First-principles data

At the DFT-PBE level, a freestanding sheet of MoHfSe4 (at the lattice parameters of VMoSe4) shows a work function of 5.45 eV.